1. C5N4 in R3c: rev-vdW-DF2 threshold energy for strong absorption (10 per micrometer) 5.922 eV, reflectance at 589 nm 8.445 %, real part of the complex refractive index at 589 nm 1.819, imaginary refractive index (589 nm) 0.000, real part of the complex refractive index at 193 nm 3.182, imaginary refractive index (193 nm) 0.842
2. ZnGeO3 ilmenite, under biaxial strain of -0.75% in the (11-20) plane: hybrid DFT (HSE06) threshold energy for strong absorption (10 per micrometer) 5.675 eV, reflectance at 589 nm 9.657 %, real part of the complex refractive index at 589 nm 1.902, imaginary refractive index (589 nm) 0.000, real part of the complex refractive index at 193 nm 2.171, imaginary refractive index (193 nm) 0.242